compound  case  theory  remark  defect formation energy at mid-gap [eV]
columbite-type zinc metavanadate  Oᵢ defect, growth conditions most conducive to defect formation  r2SCAN with HSE06 band edges  further charges may be stable  3.45